Within harmonic transition-state theory on optB88-vdW//rev-vdW-DF2, the elementary step CO₂* → CO* + O* on O-covered Mo(110) with 6.2 preadsorbed O atoms per nm² (1.12 nm² cell) (remark: the same calculation in rev-vdW-DF2 missed its lab check on clean surfaces' barriers; the layer rearranges into a higher form than its reference, and a lower one may exist; any barrier to entering the layer is left out) is found to have a log10 of the reactive uptake coefficient at 300 °C, excluding site blocking by the layer of 0.0.

the reaction HCOOH* → HCOO* + H* on Rh(111) precovered with 9.9 CO per nm² (1.01 nm² cell) was studied in harmonic transition-state theory on optB88-vdW//rev-vdW-DF2 (remark: the same calculation in rev-vdW-DF2 missed its lab check on clean surfaces' barriers; the barrier may be too high, as the path starts above the reactants' lowest state; any barrier to entering the layer is left out), where its log10 of the reactive uptake coefficient at 300 °C, excluding site blocking by the layer equals -3.0.

the decomposition of N₂H₄* to NH₂NH* + H* over Ru(0001) in the presence of coadsorbed cyclopentadienyl (Cp) at 1.3 nm⁻² (1.59 nm² cell) was studied in harmonic transition-state theory on r2SCAN+rVV10//rev-vdW-DF2 (remark: the same calculation in rev-vdW-DF2 missed its lab check on clean surfaces' barriers; any barrier to entering the layer is left out), where its log10 of the reactive uptake coefficient at 300 °C, excluding site blocking by the layer equals 0.0.

the reaction Ir(EtCp)(cod)* → Ir(cod)* + (EtCp)* on Ir(111) precovered with 0.6 (EtCp) per nm² (1.61 nm² cell, cod: 1,5-cyclooctadiene) was studied in harmonic transition-state theory on RPBE//rev-vdW-DF2 (remark: a lower path, on which other bonds change too, may exist; any barrier to entering the layer is left out; the saddle is mainly another motion than the bond's breaking; may be too fast, as any rise to the separated fragments isn't counted), where its log10 of the reactive uptake coefficient at 300 °C, excluding site blocking by the layer equals -22.5.

Within harmonic transition-state theory on rev-vdW-DF2, the reaction Cu(dmap)2* → Cu(CH3N(CH3)CH2CH(CH2)O)(dmap)* + H* on Al-terminated θ-CuAl2(001) precovered with 1.6 dmap per nm² (1.83 nm² cell, dmap: 1-dimethylamino-2-propoxide) (remark: this method missed its lab check on clean surfaces' barriers; the surface itself rearranges; the layer rearranges into a higher form than its reference, and a lower one may exist; a lower path, on which other bonds change too, may exist; may be too fast, as any rise to the separated fragments isn't counted) is found to have a log10 of the reactive uptake coefficient at 300 °C, excluding site blocking by the layer of 0.0.

Within harmonic transition-state theory on rev-vdW-DF2, the reaction Ni(CO)4* → Ni(CO)3* + CO* on Al/Ni-terminated NiAl(110) precovered with 2.1 C2H5 per nm² (0.94 nm² cell) (remark: this method missed its lab check on clean surfaces' barriers; no saddle was found on the path; may be too fast, as any rise to the separated fragments isn't counted) is found to have a log10 of the reactive uptake coefficient at 300 °C, excluding site blocking by the layer of 0.0.

Within harmonic transition-state theory on rev-vdW-DF2, the reaction SiH3N(CH3)2* → N(CH3)2* + SiH3* on Si-terminated tetragonal MoSi2(112) precovered with 12.1 O per nm² (1.24 nm² cell) (remark: this method missed its lab check on clean surfaces' barriers; the layer has a lower arrangement that the search missed; the surface itself rearranges; may include a further rebuilding of the surface; any barrier to entering the layer is left out; may be too fast, as any rise to the separated fragments isn't counted) is found to have a log10 of the reactive uptake coefficient at 300 °C, excluding site blocking by the layer of -5.4.